{"formula": "isolated (11-20)-oriented La2O3 film with 8 cation layers, taken from the hexagonal P-3m1 structure", "case": "indexed on a 3.9 × 3.9 × 6.1 Å cell, with 2 HF taken up on each face per 41 Å² cell", "xc": "one-shot HSE06 on r²SCAN+rVV10 orbitals and geometries", "remark": "not checked against measurements", "γ_surf (mean of both faces, relative to the crystal and free HF at 0 K) [J m-2]": -0.79, "energy referenced to the hexagonal bulk (P-3m1) and free HF at 0 K [meV per cation]": -255.2, "[E(slab + n HF) − E(bare slab) − n E(HF)]/n [eV]": -2.365}
{"formula": "4H-silicon carbide", "case": "Ca dopant on a C site (Ca_C), 4H polytype, hexagonal (h) C site, charge +2, Ca relaxed off the site, no free-carrier scattering, 1e20 defects/cm³", "xc": "HSE06 (partly with r²SCAN force constants) + T-matrix and Boltzmann transport", "remark": "the same calculation in r2SCAN missed its lab check on dopants that give free carriers; the defect's scattering is probably a little low; rough, as its electronic state depends on the k-points", "average phonon-defect scattering rate at 2 THz [ns⁻¹]": 1.2, "average phonon-defect scattering rate at 3 THz [ns⁻¹]": 18, "average phonon-defect scattering rate at 4 THz [ns⁻¹]": 430, "average phonon-defect scattering rate at 6 THz [ns⁻¹]": 160, "average phonon-defect scattering rate at 8 THz [ns⁻¹]": 170, "average phonon-defect scattering rate at 12 THz [ns⁻¹]": 170}
{"formula": "amorphous oxide with a metal composition of In:Ga:Zn = 2:1:1", "case": "O atom (neighbours In at 2.12 Å (which has 5 O), In at 2.19 Å (6 O), In at 2.20 Å (6 O), In at 2.24 Å (6 O)), defect-free, quenched sample 8, 1 eV broadening, energy scale calibrated to ZnO's measured peak", "xc": "r²SCAN with a full core hole", "remark": "not checked against measurements; a learned potential made the glass", "O K-edge absorption cross section at the 1st of 2 peaks [Mb]": 1.32, "cross section at the 2nd of 2 maxima in the O K-edge NEXAFS [Mb]": 0.86}
{"formula": "Ru", "sg": "P63/mmc", "case": "B-O pair (interstitial B and interstitial O), 96-site supercell, 4.85 Å apart, sharing no host neighbours, B beside 6 Ru, O beside 4 Ru", "xc": "r²SCAN", "remark": "not checked against measurements; may not be converged with the cell's size", "Eb (positive if bound) [eV]": 0.043}